Calculated properties

rutile HfO2
functional: PBE0@PBE
theoretical band gap: 6.50 eV
observed: HfO2 (monoclinic, P21/c): band gap 5.8 eV